{"formula": "Ag2CdSTe", "sg": "P3m1, trigonal", "case": "on the lattice of Na2CdSTe", "xc": "GGA-PBEsol", "electronic density of states near the Fermi level (within about 0.2 eV) [states/eV per atom]": 0.074}
{"formula": "InB3NP3", "sg": "Pm", "case": "at 12 GPa", "xc": "r²SCAN", "electronic density of states near the Fermi level (within about 0.2 eV) [states/eV per atom]": 0.207}
{"formula": "Si4CSn3", "sg": "R3m, rhombohedral", "xc": "r²SCAN", "electronic density of states near the Fermi level (within about 0.2 eV) [states/eV per atom]": 0.132}
{"formula": "Cr4BC", "sg": "I422, tetragonal", "case": "+1.6% biaxial strain in the (001) plane", "xc": "LDA", "electronic density of states near the Fermi level (within about 0.2 eV) [states/eV per atom]": 0.888}
{"formula": "TaAg3", "sg": "I4/mmm, tetragonal", "case": "on the lattice of TaPd3", "xc": "r²SCAN", "electronic density of states near the Fermi level (within about 0.2 eV) [states/eV per atom]": 0.660, "⟨vF⟩ [10⁵ m/s]": 3.662, "VRH shear modulus G [GPa]": 48.29, "isotropic Young's modulus in the Voigt–Reuss–Hill (VRH) scheme [GPa]": 136.5, "C11 [GPa]": 303.3, "C12 [GPa]": 292.5}
{"formula": "Hf2Ti4NiSb", "sg": "Pm", "xc": "GGA-PBEsol", "electronic density of states near the Fermi level (within about 0.2 eV) [states/eV per atom]": 0.956}
{"formula": "InBiS2", "sg": "R-3m", "xc": "r2SCAN+D3(BJ)", "electronic density of states near the Fermi level (within about 0.2 eV) [states/eV per atom]": 0.132}
{"formula": "CoNiPt6", "sg": "I4/mmm, tetragonal", "xc": "v2-sregTM", "electronic density of states near the Fermi level (within about 0.2 eV) [states/eV per atom]": 1.079, "spin polarization ratio near the Fermi energy [%]": -7.88, "max. atomic spin moment ms [μ_B]": 2.010}
{"formula": "Cu3SbSe4", "sg": "I-42m", "case": "-0.75% biaxial strain in the (110) plane", "xc": "HSE", "electronic density of states near the Fermi level (within about 0.2 eV) [states/eV per atom]": 0.058}
{"formula": "Ru4Cu3Al3", "sg": "Cm, monoclinic", "case": "+1.6% biaxial strain in the (001) plane", "xc": "optB88-vdW", "electronic density of states near the Fermi level (within about 0.2 eV) [states/eV per atom]": 0.879}
{"formula": "CrSn", "sg": "P212121, orthorhombic", "xc": "TM", "electronic density of states near the Fermi level (within about 0.2 eV) [states/eV per atom]": 0.636, "max. atomic spin moment ms [μ_B]": 3.257}
{"formula": "AgCu", "sg": "R-3m, rhombohedral", "case": "-1.5% uniaxial strain along [0001]", "xc": "r²SCAN", "electronic density of states near the Fermi level (within about 0.2 eV) [states/eV per atom]": 0.273, "⟨vF⟩ [10⁵ m/s]": 12.80, "ΔE vs. the undeformed cell [meV per atom]": 1.744, "axial stress under uniaxial loading (tensile positive) [GPa]": -2.452}
{"formula": "Cu2As2O2SSe", "sg": "P4mm, tetragonal", "xc": "r2SCAN+D4", "electronic density of states near the Fermi level (within about 0.2 eV) [states/eV per atom]": 0.135}
{"formula": "Pt2CoAl4", "sg": "P4/mmm, tetragonal", "xc": "HISS", "electronic density of states near the Fermi level (within about 0.2 eV) [states/eV per atom]": 0.210, "spin polarization ratio near the Fermi energy [%]": 24.23, "VRH shear modulus G [GPa]": 74.94, "isotropic Young's modulus in the Voigt–Reuss–Hill (VRH) scheme [GPa]": 194.6, "C11 [GPa]": 288.5, "C12 [GPa]": 68.48}
{"formula": "RuPtP", "sg": "F-43m", "case": "-1% biaxial strain in the (110) plane", "xc": "MGGAC", "electronic density of states near the Fermi level (within about 0.2 eV) [states/eV per atom]": 0.318, "⟨vF⟩ [10⁵ m/s]": 8.940}
{"formula": "TlGa2", "sg": "I4/mmm, tetragonal", "xc": "r²SCAN", "electronic density of states near the Fermi level (within about 0.2 eV) [states/eV per atom]": 0.436, "⟨vF⟩ [10⁵ m/s]": 11.62, "C11 [GPa]": 30.24, "C12 [GPa]": 40.74, "C13 [GPa]": 33.41, "C33 [GPa]": 40.86}